Calculated properties

[r2SCAN, Reuss's bound at 300 K] LuPaO4 (I4_1/amd): B_R (300 K, r2SCAN) = 207.6 GPa
[r2SCAN+rVV10 for the defects, against the other code's G0W0 band edges] CaMgAsI (P-3m1): p-type pinning level above the G0W0 valence band edge = 1.27 eV, n-type doping limit below the G0W0 CBM = 0.01 eV
[r2SCAN meta-GGA] Sc3GeN3 (P4/mmm): ΔE_f = -1.61 eV/atom
[r2SCAN meta-GGA] LiSi2N3 (Cc): mass density = 3.06 g/cm^3, energy above the convex hull of competing phases = 59 meV per atom, cohesion energy = 5.48 eV/atom
[r2SCAN meta-GGA] GeTa2O6 (Cc): magnetic moment per atom = 0.00 μB/atom
[HSE06+D3] AuIn11Si12Se36 (C2): computed band gap with SOC = 0.94 eV, mass density = 5.45 g/cm^3, energy above the convex hull of competing phases = 21 meV per atom
[r2SCAN meta-GGA] PdTe3 (P-3m1): magnetic moment per atom = 0.00 μB/atom
[r2SCAN+rVV10] ZnAu2SiS4 (P-42c), (314)-oriented surface (remark: perhaps lowered by a distortion): surface energy = 0.39 J/m2